Task: estimate the HISS result for the Y-Ni-Cu compound YNiCu [P-6m2, #187].
Answer: density of electronic states g(E) within roughly 0.2 eV on either side of the Fermi level 0.470 states/eV per atom and average Fermi velocity 5.600 10⁵ m/s

Q: What does OFR2 give for the Mn-Au-Ga compound MnAu2Ga [Fm-3m, #225] (at the lattice parameters of MnCu2Ga)?
A: The density of electronic states g(E) within roughly 0.2 eV on either side of the Fermi level is 0.320 states/eV per atom, the average Fermi velocity is 8.610 10⁵ m/s, the spin polarization near the Fermi level is -12.08 % and the highest spin magnetic moment among all atomic sites is 3.326 μ_B.

Q: What does DFT (LDA) give for the Pd-Cu compound PdCu3 [I4/mmm, #139]?
A: The density of electronic states g(E) within roughly 0.2 eV on either side of the Fermi level is 0.322 states/eV per atom and the average Fermi velocity is 8.017 10⁵ m/s.

Q: What does optB86b-vdW give for the Ta-W-Ru compound Ta2W2Ru [I4/mmm, #139]?
A: The density of electronic states g(E) within roughly 0.2 eV on either side of the Fermi level is 0.764 states/eV per atom.

Q: What does LDA (VWN) give for vanadium silicide (V2Si) [I4/mcm, #140]?
A: The density of electronic states g(E) within roughly 0.2 eV on either side of the Fermi level is 1.121 states/eV per atom.

Task: estimate the hybrid DFT (HSE06) result for the Ba-Pd-Cu-Al compound BaPdCuAl [R3m, #160].
Answer: density of electronic states g(E) within roughly 0.2 eV on either side of the Fermi level 0.444 states/eV per atom, average Fermi velocity 6.599 10⁵ m/s, elastic modulus C11 101.3 GPa, elastic modulus C12 51.76 GPa, elastic modulus C13 22.39 GPa and elastic modulus C33 73.40 GPa

Task: estimate the r2SCAN-L result for In4GeS3 [I4/mmm, #139] (+2% [100] uniaxial strain).
Answer: density of electronic states g(E) within roughly 0.2 eV on either side of the Fermi level 0.259 states/eV per atom

Task: estimate the DFT (r2SCAN) result for Si2C [I-4m2].
Answer: density of electronic states g(E) within roughly 0.2 eV on either side of the Fermi level 0.113 states/eV per atom

Task: estimate the r2SCAN+SOC result for the Ti-Nb-Pt compound TiNb2Pt [Ama2, #40].
Answer: density of electronic states g(E) within roughly 0.2 eV on either side of the Fermi level 0.624 states/eV per atom

Q: What does DFT (LDA) give for AlMo5 [Cmmm]?
A: The density of electronic states g(E) within roughly 0.2 eV on either side of the Fermi level is 0.659 states/eV per atom.

Q: What does AM05 give for V2Ti4CN [P-3m1, #164]?
A: The density of electronic states g(E) within roughly 0.2 eV on either side of the Fermi level is 1.170 states/eV per atom.

Q: What does r2SCAN-L give for copper scandium oxide (CuSc2O) [R3m, #160]?
A: The density of electronic states g(E) within roughly 0.2 eV on either side of the Fermi level is 0.734 states/eV per atom and the average Fermi velocity is 2.197 10⁵ m/s.

Q: What does TASK give for strontium ruthenium oxide (SrRuO3) [I4/mcm, #140]?
A: The density of electronic states g(E) within roughly 0.2 eV on either side of the Fermi level is 0.272 states/eV per atom, the spin polarization near the Fermi level is -71.58 % and the highest spin magnetic moment among all atomic sites is 1.516 μ_B.
In the lab, SrRuO3 (perovskite, Pnma) shows an ordered moment of 1.4 μB (for Ru, neutron diffraction).

Q: What does hybrid DFT (HSE06) give for the Hf-Pb compound Hf3Pb [Pm-3m, #221]?
A: The density of electronic states g(E) within roughly 0.2 eV on either side of the Fermi level is 0.630 states/eV per atom and the average Fermi velocity is 3.971 10⁵ m/s.

Q: What does DFT (PBEsol) give for HfIrCu [Cmcm] (-0.75% biaxial strain in the (010) plane)?
A: The density of electronic states g(E) within roughly 0.2 eV on either side of the Fermi level is 0.543 states/eV per atom, the E_strained − E_unstrained is 1.608 meV per atom and the average in-plane stress (tensile positive) is -2.281 GPa.

Q: What does DFT (LDA) give for InSn2 [Pnnm]?
A: The density of electronic states g(E) within roughly 0.2 eV on either side of the Fermi level is 0.595 states/eV per atom.

Task: estimate the SCAN result for the Li-Tl compound Li3Tl [Fm-3m, #225] (biaxially strained by +1% in the (111) plane).
Answer: density of electronic states g(E) within roughly 0.2 eV on either side of the Fermi level 0.365 states/eV per atom, average Fermi velocity 8.975 10⁵ m/s, E_strained − E_unstrained 0.619 meV per atom and average in-plane stress (tensile positive) 0.661 GPa

Task: estimate the r2SCAN+rVV10 result for titanium ruthenium silicide (TiRuSi) [P-62m, #189] (at the lattice parameters of TiCoSi).
Answer: density of electronic states g(E) within roughly 0.2 eV on either side of the Fermi level 0.488 states/eV per atom

Task: estimate the WC result for the Cr-Ga compound CrGa [Cmcm, #63].
Answer: density of electronic states g(E) within roughly 0.2 eV on either side of the Fermi level 0.937 states/eV per atom, average Fermi velocity 2.196 10⁵ m/s, spin polarization near the Fermi level 41.50 % and highest spin magnetic moment among all atomic sites 0.757 μ_B

Q: What does rev-vdW-DF2 give for the Ti-Rh-Pt compound Ti3Rh2Pt [P4/mmm, #123] (at the lattice parameters of Sc3Rh2Pt)?
A: The density of electronic states g(E) within roughly 0.2 eV on either side of the Fermi level is 1.660 states/eV per atom.

Q: What does DFT (LDA) give for TaN [P-62m] (+1.6% biaxial strain in the (0001) plane)?
A: The density of electronic states g(E) within roughly 0.2 eV on either side of the Fermi level is 0.102 states/eV per atom, the E_strained − E_unstrained is 12.36 meV per atom and the average in-plane stress (tensile positive) is 11.06 GPa.

Q: What does SG4 give for Ca2N2Cl [C2/c, #15]?
A: The density of electronic states g(E) within roughly 0.2 eV on either side of the Fermi level is 0.386 states/eV per atom.

Q: What does DFT (PBEsol) give for the Hf-Rh-Pt-In compound HfRhPtIn [I-4m2, #119]?
A: The density of electronic states g(E) within roughly 0.2 eV on either side of the Fermi level is 0.294 states/eV per atom, the average Fermi velocity is 2.888 10⁵ m/s, the VRH shear modulus G is 66.61 GPa, the E_Hill is 179.2 GPa, the elastic modulus C11 is 232.8 GPa and the elastic modulus C12 is 161.3 GPa.

Q: What does SCAN give for MgCdZn2 [I4/mmm]?
A: The density of electronic states g(E) within roughly 0.2 eV on either side of the Fermi level is 0.289 states/eV per atom.

Q: What does MS2 give for magnesium scandium zirconium oxide (MgSc2ZrO) [P4/mmm, #123]?
A: The density of electronic states g(E) within roughly 0.2 eV on either side of the Fermi level is 0.619 states/eV per atom.

Q: What does hybrid DFT (HSE06) give for PdAuIn2 [P4/mmm]?
A: The density of electronic states g(E) within roughly 0.2 eV on either side of the Fermi level is 0.211 states/eV per atom and the average Fermi velocity is 12.29 10⁵ m/s.

Task: estimate the rVV10 result for 1T-VSe2 (-2% [0001] uniaxial strain).
Answer: density of electronic states g(E) within roughly 0.2 eV on either side of the Fermi level 0.562 states/eV per atom, average Fermi velocity 2.621 10⁵ m/s, spin polarization near the Fermi level 14.36 %, highest spin magnetic moment among all atomic sites 0.870 μ_B, E_strained − E_unstrained 1.010 meV per atom and stress along the uniaxial loading direction (positive for tension) -0.827 GPa

Task: estimate the DFT (PBEsol) result for Au2NiIn [I-4m2].
Answer: density of electronic states g(E) within roughly 0.2 eV on either side of the Fermi level 0.480 states/eV per atom, average Fermi velocity 6.646 10⁵ m/s, VRH shear modulus G 27.57 GPa, E_Hill 78.09 GPa, elastic modulus C11 174.2 GPa and elastic modulus C12 152.7 GPa

Q: What does r2SCAN+rVV10 give for the Ni-Au-In compound NiAu4In [P4/mmm, #123] (remark: doubtful)?
A: The density of electronic states g(E) within roughly 0.2 eV on either side of the Fermi level is 0.442 states/eV per atom.

Task: estimate the DFT (r2SCAN) result for V4C [I41/amd].
Answer: density of electronic states g(E) within roughly 0.2 eV on either side of the Fermi level 0.601 states/eV per atom

Q: What does rVV10 give for HfSeTe [P3m1, #156]?
A: The density of electronic states g(E) within roughly 0.2 eV on either side of the Fermi level is 0.182 states/eV per atom and the average Fermi velocity is 3.189 10⁵ m/s.

Q: What does SCAN give for the Nb-Ru-Zn compound NbRu2Zn [Fm-3m, #225] (pressure: 10 GPa)?
A: The density of electronic states g(E) within roughly 0.2 eV on either side of the Fermi level is 0.784 states/eV per atom and the average Fermi velocity is 3.816 10⁵ m/s.